DFT results

We ran DFT-r2SCAN on Bi2Ru6Ti5 [I4/mmm] and found that its modulus of rigidity is 51 GPa and its Young modulus is 128 GPa.
We ran DFT-PBEsol on La2Ru2Si2O [P-4m2] and found that its modulus of rigidity is 43 GPa and its Young modulus is 111 GPa.
When BeZr3B5 [Cmcm] is calculated with DFT-r2SCAN, the modulus of rigidity is 217 GPa and the Young modulus is 491 GPa.
When Pa2Si [P6222] is calculated with DFT-r2SCAN, the modulus of rigidity is 47 GPa and the Young modulus is 124 GPa.
We ran DFT-r2SCAN on HP3-silicon disulfide and found that its modulus of rigidity is 22 GPa and its Young modulus is 53 GPa.
When Cr3VTaTi [R3m] is calculated with DFT-r2SCAN, the modulus of rigidity is 90 GPa and the Young modulus is 237 GPa.
We ran DFT-r2SCAN on Mg2ThSi2 [P4/mmm] and found that its modulus of rigidity is 60 GPa and its Young modulus is 146 GPa.
We ran DFT-r2SCAN on CoLaSi [P4/nmm] and found that its modulus of rigidity is 35 GPa and its Young modulus is 85 GPa.